Calculated properties

Ag2InBS4 (I-4)
functional: DFT-r2SCAN
refractive indices for light polarised (across c): 2.625
refractive indices for light polarised (along c): 2.589

ordered inverse spinel magnesium orthostannate (P4_122)
functional: DFT-r2SCAN
refractive indices for light polarised (across c): 1.803
refractive indices for light polarised (along c): 1.804